Within revTPSS, Mo3WSi8 in Immm (+1.5% biaxial strain in the (010) plane) is found to have a density of states within about 0.4 eV of the Fermi energy of 0.110 states/eV per atom. Within DFT (r2SCAN), Pb3HfNb2O9 in Cmmm is found to have a density of states within about 0.4 eV of the Fermi energy of 0.305 states/eV per atom. Sb3B5N8 in Pmm2 (with the lattice vectors of Al3B5N8) was studied in vdW-DF-cx, where its density of states within about 0.4 eV of the Fermi energy equals 0.244 states/eV per atom. Co3S4 in Fd-3m (-1.5% biaxial strain in the (110) plane) was studied in DFT (r2SCAN), where its density of states within about 0.4 eV of the Fermi energy equals 0.634 states/eV per atom.